Calculated properties

PbGa2Te4 [I422] was studied in r2SCAN+rVV10, where its density equals 6.44 g/cm³, its energy above competing phases equals 38 meV/atom and its cohesive energy equals 3.12 eV/atom.